Calculated properties

crystal & system & functional & mean Nb–Br bond distance [Å] & d_avg(Nb=O) [Å] & ⟨r(Nb–O_OH)⟩ [Å] & average Nb–OH₂ bond length [Å] & number of H-bonds donated by the solute to the outer waters & number of H-bonds accepted from outer-shell waters \\
\hline
[NbOBr(OH)₂(H₂O)₂](aq) & singlet octahedral complex & B3LYP-D4/C-PCM with 12 explicit outer waters & 2.733 & 1.741 & 1.926 & 2.308 & 6 & 4 \\